DFT results

gas-phase dissociative electron attachment e⁻ + ZnMe(NSi2H6) → Zn(NSi2H6)⁻ + CH3 / r²SCAN-D4//ωB97X-D3(BJ) (remark: not checked against measurements) / thermodynamic threshold (T = 0 K) 1.00 eV
gas-phase dissociative ionization e⁻ + RuCpH(CO)2 → RuCp(CO)2 + H⁺ + 2 e⁻ / r²SCAN-D4//ωB97X-D3(BJ) (remark: not checked against measurements) / thermodynamic threshold (T = 0 K) 16.73 eV